DFT results

crystal & system & theory & remark & lower limit of log10 of the uptake rate on Mo(110) over that on SiOCH (150 °C) & upper limit of log10 of the uptake rate on Mo(110) over that on SiOCH (150 °C) \\
\hline
bare Mo(110) vs. methylated amorphous SiO$_2$ standing in for SiOCH, σ(Si-CH$_3$) = 2.8 nm⁻², σ(OH) = 1.4 nm⁻² & initial uptake of bis(ethylcyclopentadienyl)ruthenium after the inhibitor butylphosphonic acid (100 Pa; a layer with a one-molecule gap in each cell wherever it stays, which leaves SiOCH with none), at 10 Pa precursor & transition-state theory on rev-vdW-DF2//r²SCAN+rVV10 (no better than guessing on published processes) & this method missed its lab check on sticking probabilities; first steps on ideal surfaces, not a film's selectivity; one patch of a glass that a learned potential made; the limits are for a further step that takes 1 s or no time; the slab may have a lower form; this approach missed its lab check on selectivity; uptake on Mo(110) may be too low; uptake on SiOCH may be too high & -31.5 & -28.5 \\